| Crystal | Symmetry | Case | Method | Heat of solution of indium on the yttrium sublattice [eV] | Solution energy of In on the Y site at saturation [eV] | Relaxation volume of In on the Y site [Å3] | E_b(In_Y–vacancy) [eV] |
|---|---|---|---|---|---|---|---|
| YGa₂ | P6/mmm | dilute limit of In doping | r2SCAN | 1.31 | 1.31 | 3.1 | 0.30 |